| compound | space group | case | theory | result |
|---|---|---|---|---|
| V2STe2 | P-6m2, #187 | [1-100]–[11-20] shear strain: +5.4% | PBEsol | mean NN distance 2.473 Å; shortest bond length from S to its first coordination sphere 2.163 Å; distance from sulfur to the furthest atom in its first coordination sphere 2.174 Å |
| Pb4Te3Se | R3m | - | PBEsol | atomic volume 33 Å^3/atom |